Calculated properties

Q: What does r²SCAN+rVV10 give for PdCu₃(111)/LaNi₂(111)?
A: The shortest nearest-neighbor distance across the interface is 2.52 angstrom and the work function of PdCu₃ minus that of LaNi₂ is 1.53 eV.

Task: estimate the r²SCAN+rVV10 result for Mn₂Au(001)/iron borate (101̄4) (remark: this method failed a lab check: work of separation).
Answer: work of separation 1.87 J m-2

Q: What does DFT (r2SCAN) give for the crystalline titanium carbide/amorphous alumina interface, with 7 O/nm² at the interface (remark: a learned potential made the glass)?
A: The vacuum work function of the electrode cleaved from the insulator is 5.039 eV.

Task: estimate the r²SCAN+rVV10 result for disilicon dinitride oxide (110)/InGaN₂(010) [wurtzite (10-10)].
Answer: work of separation 1.87 J m-2, shortest nearest-neighbor distance across the interface 1.75 angstrom and potential step due to the interface dipole 0.65 eV

Q: What does dielectric-dependent PBE0 give for amorphous P₀.₈Ti₀.₂O₂.₄/4H-SiC (remark: a learned potential made the glass)?
A: The calculated E_g,ins is 6.540 eV.

Task: estimate the r²SCAN+rVV10 result for I-42d CuInTe2(103) on R-3m Ba3Nb2O8(01-15).
Answer: work of separation 0.80 J m-2, shortest nearest-neighbor distance across the interface 2.18 angstrom and potential step due to the interface dipole 1.38 eV

Q: What does DFT (r2SCAN) give for the amorphous-SiO₂/mostly crystalline HfO₂ interface with a layer of indium oxide (remark: a learned potential made the glass)?
A: The V_th shift is -0.026 V, the thickness increment Δt is 2.366 angstrom and the formation energy E_f per cation (crystalline oxide reference) is 0.322 eV.

Q: What does HSE06+SOC give for the interface of Al₀.₀₆₂₅Ga₀.₉₃₇₅As₀.₉₃₇₅Sb₀.₀₆₂₅ with Al₀.₈₇₅Ga₀.₁₂₅As grown on GaAs(001)?
A: The barrier height for electrons going from Al₀.₀₆₂₅Ga₀.₉₃₇₅As₀.₉₃₇₅Sb₀.₀₆₂₅ to Al₀.₈₇₅Ga₀.₁₂₅As is 0.138 eV, the barrier height for holes going from Al₀.₀₆₂₅Ga₀.₉₃₇₅As₀.₉₃₇₅Sb₀.₀₆₂₅ to Al₀.₈₇₅Ga₀.₁₂₅As is 0.601 eV, the calculated energy gap of Al₀.₀₆₂₅Ga₀.₉₃₇₅As₀.₉₃₇₅Sb₀.₀₆₂₅ is 1.226 eV and the calculated energy gap of Al₀.₈₇₅Ga₀.₁₂₅As is 1.965 eV.

Task: estimate the r²SCAN+rVV10 with HSE06 band edges result for the tungsten trioxide (001)/TiP₂S₆(100) interface.
Answer: barrier height for holes going from WO₃ to TiP₂S₆ -0.88 eV and barrier height for electrons going from TiP₂S₆ to WO₃ -1.54 eV

Q: What does DFT (r2SCAN) give for TiGa₃ deposited on O-terminated diamond(110)?
A: The specific interface energy γ_i is -1.94 J m-2.

Q: What does HSE06+SOC give for the interface of Al₀.₉₃₇₅Ga₀.₀₆₂₅N with Al₀.₅₆₂₅Ga₀.₄₃₇₅N grown on GaN(0001)?
A: The barrier height for electrons going from Al₀.₉₃₇₅Ga₀.₀₆₂₅N to Al₀.₅₆₂₅Ga₀.₄₃₇₅N is -0.575 eV, the calculated energy gap of Al₀.₉₃₇₅Ga₀.₀₆₂₅N is 4.930 eV and the calculated energy gap of Al₀.₅₆₂₅Ga₀.₄₃₇₅N is 4.217 eV.

Task: estimate the DFT (r2SCAN) result for Hf2Si on Si(001), with segregated Mg.
Answer: specific interface energy γ_i 1.07 J m-2

Task: estimate the r²SCAN with HSE06 band edges result for Pt₇Cu deposited on gallium nitride (0001̄) (remark: this method failed its lab check).
Answer: n-type Schottky barrier 1.16 eV and p-type Schottky barrier 1.99 eV

Task: estimate the r²SCAN+rVV10 result for F-43m HfPdSn(110) on Fm-3m RaF2(110).
Answer: work of separation 1.38 J m-2, shortest nearest-neighbor distance across the interface 2.00 angstrom and potential step due to the interface dipole 1.59 eV

Task: estimate the r²SCAN+rVV10 with HSE06 band edges result for the aluminum arsenide (110)/AlInP₂(100) [zincblende (110)] interface, fit 2 (remark: not checked against measurements).
Answer: barrier height for holes going from AlAs to AlInP₂ 0.14 eV and barrier height for electrons going from AlInP₂ to AlAs -0.07 eV

Q: What does r²SCAN+rVV10 give for monolayer ZrNCl on Sb(0001)?
A: The ideal work of separation (unrelaxed) is 0.198 J m-2, the interlayer spacing at the contact is 3.519 angstrom, the WF of the contact is 4.333 eV and the vacuum level shift on adding the 2D layer is 0.429 eV.